* Ti₂CuAg₃ (#187), ε_biax = -1.5% in the (112̄0) plane: SevenNet-l3i5 (machine-learned potential) strain-induced change in total energy 3.744 meV/atom, average in-plane stress (σxx + σyy)/2 (tensile > 0) -2.563 GPa
* bromine(I) chloride (#63), ε_biax = -0.5% in the (100) plane: HSE06+D3 atomic volume 32.5 Å³/atom